PET-MAD-S 1.6 (machine-learned potential) run on HfSnS4 (Imma) finished: enthalpy of formation = -1.14 eV atom⁻¹